Simulation summary

Sn2GePb5 [Pmm2, no. 25] by DFT (PBE) → density of states within about 0.2 eV of the Fermi level 0.227 states/eV per atom
Fe3Sb [Pm-3m, no. 221] by DFT (PBEsol) → density of states within about 0.2 eV of the Fermi level 1.192 states/eV per atom, mean Fermi velocity 2.498 10⁵ m/s, spin polarisation near the Fermi level -39.38 %, shear modulus (Hill average) 45.65 GPa, Young's modulus (Hill average) 122.5 GPa, elastic constant C11 158.7 GPa
Ni2PCl [P-4m2, no. 115], ε_biax = +1.6% in the (110) plane by DFT (r2SCAN) → computed band gap 0.00 eV
Hf4CoCu [C2/m] by MACE-MPA-0 (machine-learned potential) → shear modulus (Hill average) 52.54 GPa, Young's modulus (Hill average) 137.3 GPa, Poisson's ratio (Hill average) 0.307, longitudinal speed of sound in a polycrystal 3.858 km/s, transverse speed of sound in a polycrystal 2.037 km/s, elastic Debye temperature 257.4 K
Zn3InGaO6 [R3m, no. 160], pressurized to 6 GPa by PET-OMAD-S (machine-learned potential) → volume 11.4 Å³ per atom
ordered WS1.5Se0.5 [P-3m1, no. 164] by rev-vdW-DF2 → energy relative to the P3m1 order 0.839 meV/atom
ordered BaS0.5Te0.5 [R-3m, no. 166], ε_biax = -0.75% in the (0001) plane by DFT (PBEsol) → volume 36.3 Å³ per atom
BaSrPb2O6 [P4/mmm] by DFT (r2SCAN) → density 7.858 g/cm³, mean distance to the nearest neighbour 2.302 Å, lattice constant a 4.268 Å, lattice constant c 8.533 Å, mean distance from the Pb site to its 6 nearest neighbours 2.134 Å
Cd2Zn2SSe3 [Pm, no. 6] by Stillinger-Weber (force field) → lowest optical phonon at the zone centre (negative if imaginary) 79.47 cm⁻¹
Li2TaNbO6 [R3, no. 146], +4.5% uniaxial deformation along [1-100], cell otherwise fixed by DFT (PBEsol) → energy relative to the unstrained cell 12.05 meV/atom, uniaxial stress, positive in tension 8.188 GPa
WMoSe2Te2 [P3m1, no. 156] by PBE+D3(BJ) → volume 21.9 Å³ per atom
Al2NP [R3m, no. 160], (0001) plane strained biaxially by +2.4%, remaining dimensions unchanged by DFT (PBEsol) (remark: without LO-TO splitting) → highest zone-center phonon 623 cm⁻¹
CsRb2Fe2F7 [I4/mmm] by PBE+U → lattice constant a 4.352 Å, lattice constant c 22.17 Å
ScGa2AlN4 [P-42m] by DFT (LDA) → computed band gap 2.56 eV
In3PAs2 [P3m1, no. 156] by r2SCAN+rVV10 → bulk modulus 64 GPa
2H-GaSb by DFT (PBEsol) → lowest optical phonon at the zone centre (negative if imaginary) 38.04 cm⁻¹
In3GaS6 [R3], +1.5% uniaxial strain along [11-20], other dimensions held by HSE06@PBE (remark: doubtful: the step to a band edge, which was taken from another method's bands, may not hold here) → computed smallest direct gap 1.069 eV
Ge3SiO8 [P2/m], +1% biaxial strain in the (100) plane by rigid-ion Morse (force field) → volume 9.2 Å³ per atom
Si2C3 [I-4m2, no. 119], +2.4% uniaxial deformation along [001], cell otherwise fixed by GFN1-xTB (tight binding) (remark: doubtful) → hole mass (harmonic mean over directions) 1.007 m_e
cubic SrTiO3, ε_biax = +1.5% in the (001) plane by PET-OMAD-S (machine-learned potential) → energy relative to the unstrained cell 5.805 meV/atom, mean in-plane stress, positive in tension 5.125 GPa
LuAlO3 [R3c, no. 161], ε_biax = +1.6% in the (0001) plane by DFT (PBEsol) → volume 10.2 Å³ per atom
In2GaTe2Se [Immm, no. 71], +1.5% uniaxial deformation along [010] by DFT (PBEsol) → volume 26.5 Å³ per atom
RhCo [R-3m, no. 166] by revTPSS → volume 12.2 Å³ per atom
FeCo4 [C2/m], +3% uniaxial strain along [100] by optB88-vdW → magnetic moment 1.78 μB per atom; vs lab value: unstrained Fe0.2Co0.8 (alloy): saturation moment per atom = 1.95 μB
TiSnS4 [Imma, no. 74], +5.4% [010]/[001] shear strain by DFT (PBEsol) → energy relative to the unstrained cell 6.385 meV/atom, shear stress 1.764 GPa
TiW6 [Fmmm, no. 69] by PET-OMAD-S (machine-learned potential) → formation energy -0.01 eV per atom
YGa5N6 [C2/m, no. 12] by DFT (PBE) → electron effective mass 0.12 electron masses
EuTa2O6 [P4/mmm, no. 123], ε_biax = -1.6% in the (001) plane by DFT (PBE) → density of states within about 0.2 eV of the Fermi level 0.433 states/eV per atom, spin polarisation near the Fermi level 80.50 %, largest spin moment on one atom 6.484 μB, energy relative to the unstrained cell 9.829 meV/atom, mean in-plane stress, positive in tension -6.838 GPa
Cu4OS [P-43m, no. 215], +1% uniaxial deformation along [111] by DFT (PBEsol) → lattice constant a 4.540 Å, density 5.363 g/cm³, mean distance to the nearest neighbour 1.880 Å, shortest distance from S to its first shell of neighbours 2.096 Å, longest distance from S to its first shell of neighbours 2.096 Å, mean transverse strain -0.513 %
ordered Ta0.5Nb0.5Ru [P4mm, no. 99], pressurized to 8 GPa by DFT (PBEsol) → change in volume -2.981 %
ZnO [P4/mmm], +2.4% biaxial strain in the (001) plane, other dimensions held by DFT (LDA) (remark: doubtful) → mean in-plane stress, positive in tension 12.74 GPa
ZrTiN2 [P4/mmm], +1.5% uniaxial strain along [001] by DFT (r2SCAN) → computed band gap 0.00 eV